Computed values

| crystal | functional | remark | reaction enthalpy for bond cleavage at 298 K [kJ/mol] | ΔG_rxn at 298 K and 1 bar [kJ/mol] | ΔG_rxn at 500 K and 1 bar [kJ/mol] | ΔG_rxn at 700 K and 1 bar [kJ/mol] |
|---|---|---|---|---|---|---|
| gas-phase reaction NbCl4(OMe) → NbCl4 + OMe | ωB97M-V//PBE0-D3(BJ) | not checked against measurements; unsure, as CCSD(T) disagrees | 302.7 | 252 | 216 | 181 |